Simulation summary

With PET-OMAD-S (machine-learned potential), we obtain for CaLaS2 (space group P4/mmm) a bulk modulus of 69 GPa.